HfPtSi2 (space group Pmmm), at the lattice parameters of TiPtSi2 / DFT-PBEsol / density of states within about 0.2 eV of the Fermi level 0.436 states/eV per atom / mean Fermi velocity 5.918 10⁵ m/s
CuO (space group P42/mmc) / WC / density of states within about 0.2 eV of the Fermi level 0.559 states/eV per atom / mean Fermi velocity 2.958 10⁵ m/s